First-principles data

the elementary step CH3CHOH* + * → CH3CHO* + H* on Mo(110) was studied in harmonic transition-state theory on r²SCAN+rVV10//rev-vdW-DF2 (remark: the same calculation in rev-vdW-DF2 missed its lab check on barriers), where its base-10 logarithm of the forward reaction rate constant in s⁻¹ at 200 °C equals 8.5, its base-10 logarithm of the forward reaction rate constant in s⁻¹ at 300 °C equals 9.3, its base-10 logarithm of the forward reaction rate constant in s⁻¹ at 400 °C equals 9.8 and its log10 of the site-normalized backward rate constant in s⁻¹ at unit coverages, 300 °C equals -3.9.
Within harmonic transition-state theory on RPBE//rev-vdW-DF2, the reaction Ru(dmbd)(CO)3* + O* → Ru(dmbd)(CO)2* + CO2* on Ru(0001) precovered with 5.0 O per nm² (1.59 nm² cell, dmbd: 2,3-dimethylbutadiene) (remark: only an estimate, as no saddle converged; may be too fast, as any rise to the separated fragments isn't counted) is found to have a log10 of the site-normalized forward rate constant in s⁻¹ at unit coverages, 200 °C of -4.9, a log10 of the site-normalized forward rate constant in s⁻¹ at unit coverages, 300 °C of -1.6 and a log10 of the site-normalized forward rate constant in s⁻¹ at unit coverages, 400 °C of 0.8.